Calculated properties

Cu (No. 225), step running along the [001] direction on the (110) facet, unreconstructed, one layer high
functional: RPBE on rescaled PBEsol geometries
remark: the same calculation in r2SCAN+rVV10 missed its lab check
step formation energy β per unit length extrapolated to infinite terrace width from 3.8–13.9 Å wide terraces: 31.5 meV/Å